First-principles data

Task: estimate the r²SCAN result for Ta3Be2 in P4/mbm.
Answer: density 13.24 g/cm3, formation energy with respect to competing phases -4 meV/atom, atomization energy per atom 6.50 eV per atom and density of states at the Fermi level 0.69 per eV per atom
When Ta3Be2 (P4/mbm) is measured, the density is 13.27 g/cm³ (X-ray density).

Task: estimate the r²SCAN result for OsPS in No. 14.
Answer: density 9.12 g/cm3, formation energy with respect to competing phases -91 meV/atom and atomization energy per atom 5.46 eV per atom
Experiment gives it a density of 9.24 g/cm³ (arsenopyrite type, 298 K, X-ray density).